La2SnS5 [Pbam] | HSE06 with spin–orbit coupling | undoped electrical conductivity over relaxation time at 300 K: 1.5e-05 ×10¹⁸ per Ω m s | undoped electrical conductivity over relaxation time at 600 K: 0.013 ×10¹⁸ per Ω m s | undoped electrical conductivity over relaxation time at 900 K: 0.16 ×10¹⁸ per Ω m s
SrSb$_{2}$ (strontium antimonide) [P2$_{1}$/m] | r2SCAN with spin–orbit coupling (remark: The undoped crystal's own electrons and holes change the coefficient by 10 μV/K or more up to 10¹⁹ per cm³ at 300 K, up to 10²⁰ at 600 K and up to 10²⁰ at 900 K, and the second set's often at heavier doping and lower temperature too. Those values, of which some even have their sign reversed, hang on the gap, and on giving electrons and holes the same relaxation time. r2SCAN usually makes a gap too narrow. HSE06 gives these bands a gap of 0.07 eV) | intrinsic S at T = 300 K along the principal axis with the smallest σ: -102 uV/K | intrinsic S at T = 600 K along the principal axis with the smallest σ: -44 uV/K | intrinsic S at T = 900 K along the principal axis with the smallest σ: -24 uV/K
MgCdSeS [P3m1] | r2SCAN and r2SCAN+rVV10 | high-frequency dielectric constant ε$_{∞}$: 4.89 | ionic permittivity: 2.88 | RI: 2.21 | n$_{max}$ − n$_{min}$: 0.013 | reflectance in the transparent region below the gap: 0.142 | electronic polarisability: 13.7 Å³ per formula unit
ScSb3Te6 [R-3m], at 300 K | r2SCAN+rVV10 | lattice thermal conductivity κ$_{L}$ in the a direction: 1.9 W/mK | lattice thermal conductivity κ$_{l}$ in the b direction: 1.9 W/mK | lattice thermal conductivity along the c axis: 0.63 W/mK